Crystal & Space group & Case & experiment & Theory & Remark & Result \\
\hline
KNaBr3 & R-3c & - & - & PET-OMat-S (machine-learned potential) & - & E$_f$ -1.3 eV per atom \\
YInSc$_2$Al$_2$N$_6$ & No. 5 & +1.6% strain along [010], no Poisson relaxation & - & PBE & - & E(ε) − E(0) 2.987 meV atom⁻¹; uniaxial normal stress (compression negative) 5.727 GPa \\
Si2CGe & P3m1 & +1.5% shear strain between [11-20] and [1-100] & - & GFN1-xTB (tight binding) & - & mean density of states in a window of roughly ±0.4 eV centred on E$_F$ 0.112 states/eV per atom; E(ε) − E(0) 0.676 meV atom⁻¹; shear stress σ$_s$ 0.893 GPa \\
TiMoS$_5$ (titanium molybdenum sulfide) & No. 31 & external pressure of 4 GPa & - & PET-MAD-S 1.6 (machine-learned potential) & - & average volume per atom 21 A^3/atom \\
HfNbO4 & P-4m2 & - & - & LDA & - & mean density of states in a window of roughly ±0.2 eV centred on E$_F$ 0.652 states/eV per atom \\
YScIn$_2$N$_4$ (yttrium scandium indium nitride) & No. 166 & - & - & PET-OMAD-S+D3(BJ) (machine-learned potential) & - & E$_f$ -1.0 eV per atom \\
HfWO4 & Pc & +2.25% shear strain between [001] and [010] & - & r2SCAN & doubtful: the average over energy may be far from the value at the Fermi level itself, and can even change the other way & mean density of states in a window of roughly ±0.4 eV centred on E$_F$ 0.330 states/eV per atom \\
Al2YN3 & Immm & - & - & HSE06 & - & calculated E$_{gap}$ 2.5 eV \\
Cr$_2$MoO$_9$ (chromium molybdenum oxide) & No. 164 & - & - & PBEsol & - & E$_f$ -1.5 eV per atom \\
SiGe & Pmma & - & Si0.5Ge0.5 (alloy, amorphous): optical gap 1.45 eV (film, hydrogenated a-Si,Ge:H, about 50 at.% Ge, glow discharge, Tauc plot) & PBE & - & calculated E$_{gap}$ 0.4 eV \\
SnSiO$_4$ & No. 3 & +2% (001) biaxial strain & - & PET-MAD-S 1.6+D3(BJ) (machine-learned potential) & - & E(ε) − E(0) 1.787 meV atom⁻¹; mean in-plane normal stress in the tension-positive convention 0.969 GPa \\
Ga6PAs5 & Cm & -1.5% biaxial strain in the (001) plane & - & PBE & - & calculated E$_{gap}$ 0.5 eV \\